trigonal zirconium niobium molybdenum sulfide ZrNb<sub>2</sub>MoS<sub>8</sub> (space group P3m1) by rev-vdW-DF2 → D(E) averaged from about 0.4 eV below to about 0.4 eV above E<sub>F</sub> 0.457 states/eV per atom
UPd2Ge2 (space group I4/mmm, No. 139) by HSE06 → D(E) averaged from about 0.4 eV below to about 0.4 eV above E<sub>F</sub> 0.578 states/eV per atom, largest single-site spin moment (m<sub>max</sub>) 2.675 μ_B [measured: ordered moment 2 μB (ThCr2Si2 type, for U)]
NbW2Mo3Co7 (space group R3m), -1.2% biaxial strain in the (0001) plane by PBEsol → D(E) averaged from about 0.4 eV below to about 0.4 eV above E<sub>F</sub> 1.173 states/eV per atom, spin polarization ratio near the Fermi energy -3.56 %, largest single-site spin moment (m<sub>max</sub>) 0.693 μ_B, E<sub>strained</sub> − E<sub>unstrained</sub> 7.232 meV/atom, ⟨σ<sub>∥</sub>⟩ (tension positive) -7.455 GPa
C8H7Cl4N2O2 (space group P21/m), at 1.5 GPa by rVV10 → D(E) averaged from about 0.4 eV below to about 0.4 eV above E<sub>F</sub> 0.051 states/eV per atom
Hf3TaSe7Te (space group P3m1) by TM → D(E) averaged from about 0.4 eV below to about 0.4 eV above E<sub>F</sub> 0.265 states/eV per atom
RuPdPt6Ge4 (space group Pm) by rev-vdW-DF2 → D(E) averaged from about 0.4 eV below to about 0.4 eV above E<sub>F</sub> 0.322 states/eV per atom
tetragonal intermetallic Ru<sub>2</sub>Co<sub>11</sub>NiZn<sub>2</sub> (space group I4/mmm), +1% biaxial strain in the (001) plane by PBEsol → D(E) averaged from about 0.4 eV below to about 0.4 eV above E<sub>F</sub> 1.560 states/eV per atom, spin polarization ratio near the Fermi energy -26.59 %, largest single-site spin moment (m<sub>max</sub>) 1.518 μ_B, E<sub>strained</sub> − E<sub>unstrained</sub> 1.719 meV/atom, ⟨σ<sub>∥</sub>⟩ (tension positive) 2.466 GPa
orthorhombic TaW<sub>3</sub>Mo<sub>4</sub>Ru<sub>4</sub>Pt<sub>4</sub> (space group Immm), -3% biaxial strain in the (001) plane by PBEsol → D(E) averaged from about 0.4 eV below to about 0.4 eV above E<sub>F</sub> 0.669 states/eV per atom, E<sub>strained</sub> − E<sub>unstrained</sub> 45.45 meV/atom, ⟨σ<sub>∥</sub>⟩ (tension positive) -17.03 GPa